DFT results

formula  symmetry  system  theory  remark  result
P<sub>3</sub>SSc<sub>4</sub>  No. 65  -  r2SCAN+SOC  -  density of states within about 0.2 eV of the Fermi level 0.214 states/eV per atom
Sr-Cu-Zn compound SrCu<sub>3</sub>Zn<sub>2</sub>  No. 191  -  rMS-RPBEl  -  density of states within about 0.2 eV of the Fermi level 0.332 states/eV per atom
W2MnCr3  Amm2  -  r2SCAN  -  density of states within about 0.2 eV of the Fermi level 0.821 states/eV per atom
Nb-Zr compound NbZr<sub>2</sub>  No. 191  fixed HfZr<sub>2</sub> cell  PBEsol  -  density of states within about 0.2 eV of the Fermi level 1.380 states/eV per atom; mean Fermi velocity 3.196 10⁵ m/s
AgIn2BiS2  I-4m2  -  r2SCAN  -  density of states within about 0.2 eV of the Fermi level 0.110 states/eV per atom
La-Mn-Ga compound LaMn<sub>2</sub>Ga<sub>2</sub>  No. 139  -  PBEsol  not the ground state  density of states within about 0.2 eV of the Fermi level 1.033 states/eV per atom; spin polarisation near the Fermi level -40.48 %; shear modulus (Hill average) 32.27 GPa; Young's modulus (Hill average) 85.95 GPa; elastic constant C11 106.9 GPa; elastic constant C12 79.50 GPa
Au-Sn compound AuSn  No. 139  -  vdW-DF3-opt2  -  density of states within about 0.2 eV of the Fermi level 0.452 states/eV per atom
yttrium nickel mercury germanide YNiHgGe<sub>2</sub>  No. 119  fixed YNiHgSi<sub>2</sub> cell  HSE06  -  density of states within about 0.2 eV of the Fermi level 0.178 states/eV per atom
Hf-Ga compound HfGa<sub>2</sub>  No. 191  -  HISS  -  density of states within about 0.2 eV of the Fermi level 0.107 states/eV per atom
Cu2GeTe3  Imm2  -2.25% uniaxial strain along [001], other dimensions held  HISS  -  density of states within about 0.2 eV of the Fermi level 0.032 states/eV per atom
lanthanum silver antimonide LaAgSb<sub>2</sub>  No. 129  -  mBEEF  -  density of states within about 0.2 eV of the Fermi level 0.217 states/eV per atom
tantalum niobium nitride TaNbN<sub>2</sub>  No. 26  -  PBEsol  -  density of states within about 0.2 eV of the Fermi level 0.289 states/eV per atom; shear modulus (Hill average) 67.07 GPa; Young's modulus (Hill average) 182.8 GPa; Poisson's ratio (Hill average) 0.362; longitudinal speed of sound in a polycrystal 5.599 km/s; transverse speed of sound in a polycrystal 2.601 km/s